Calculated properties

| Crystal | Symmetry | Functional | Net moment [μB per atom] |
|---|---|---|---|
| Cr2F5 | C2/c | HSEsol | 1.00 |
| FeGa2Te4 | P-42m | hybrid DFT (HSE06) | 0.00 |